First-principles data

According to PBE0-D3(BJ), the gas-phase reaction SH2 → SH + H has a R(S-H_LG) in the reactant, LG = leaving group of 1.341 Å, an overall Wiberg-Mayer bond order between the leaving ligand and the rest of the complex of 0.98, a relaxed force constant of the bond that breaks of 428 N/m, a net charge on the dissociating ligand in the undissociated reactant from Bader analysis of -0.04 e and an electronic dissociation energy to frozen fragments of 390 kJ mol⁻¹.